compound & space group & functional & result \\
\hline
RbCH4 & Pnma, no. 62 & r2SCAN+rVV10 & nearest neighbours (C–H) 1.09 Å; nearest neighbours (Rb–C) 3.53 Å \\
trirutile-type Li2MoF6 & P42/mnm & r2SCAN+U & nearest neighbours (Mo–F) 1.95 Å; nearest neighbours (Li–F) 2.00 Å \\
La3Ni2Au2 & C2/m & r2SCAN & nearest neighbours (Ni–Ni) 2.37 Å; nearest neighbours (Ni–Au) 2.71 Å; nearest neighbours (La–Ni) 2.90 Å \\
SnGa3Rh4Sr2 & P-4m2, no. 115 & r2SCAN & nearest neighbours (Rh–Ga) 2.50 Å; nearest neighbours (Rh–Sn) 2.59 Å; nearest neighbours (Sr–Rh) 3.24 Å \\
Li4P2O8·4H2O & P2_1/c, no. 14 & r2SCAN & nearest neighbours (H–O) 0.97 Å; nearest neighbours (O–O) 1.48 Å; nearest neighbours (P–O) 1.51 Å; nearest neighbours (Li–O) 1.90 Å \\
AlGaAg3 & Cmcm, no. 63 & r2SCAN & nearest neighbours (Ag–Al) 2.63 Å; nearest neighbours (Ga–Al) 2.64 Å \\
V4SiSe4 & Pbam, no. 55 & r2SCAN+rVV10 & nearest neighbours (Si–Si) 2.21 Å; nearest neighbours (V–Si) 2.43 Å; nearest neighbours (V–Se) 2.49 Å \\
Ir3MgB4 & Cmcm, no. 63 & r2SCAN & nearest neighbours (B–B) 2.09 Å; nearest neighbours (Ir–B) 2.12 Å; nearest neighbours (Mg–B) 2.60 Å \\
NiZr3S & Pnma, no. 62 & r2SCAN & nearest neighbours (Zr–Ni) 2.56 Å; nearest neighbours (Zr–S) 2.62 Å \\
Mg2Pd3Ga2 & C2/m & r2SCAN & nearest neighbours (Pd–Ga) 2.49 Å; nearest neighbours (Mg–Pd) 2.67 Å \\
ordered Hg0.5Zn0.5I & Cmme, no. 67 & r2SCAN+rVV10 & nearest neighbours (Zn–I) 2.62 Å; nearest neighbours (Hg–I) 3.76 Å \\
AlGa2Pd2 & P-3m1, no. 164 & r2SCAN & nearest neighbours (Pd–Ga) 2.52 Å; nearest neighbours (Pd–Al) 2.57 Å \\